Computed values

We ran DFT-HSE06 on YScAu$_2$Ge$_2$ (P3m1, trigonal) (+0.8% equibiaxial strain in (0001)) and found that its energy relative to the unstrained cell is 1.959 meV/atom and its mean in-plane stress, positive in tension is 1.998 GPa.

When TaNi$_6$Sn (P4/mmm, tetragonal) (under biaxial strain of +2% in the (110) plane, other dimensions fixed) is calculated with PET-OMat-S (machine-learned potential), the energy relative to the unstrained cell is 12.75 meV/atom and the mean in-plane stress, positive in tension is 7.639 GPa.